PET-MAD-S 1.6 (machine-learned potential) run on AlAgZr(11-20) (P63/mmc), film 4.5 angstroms in thickness finished: surface energy σ = 1.48 J/m2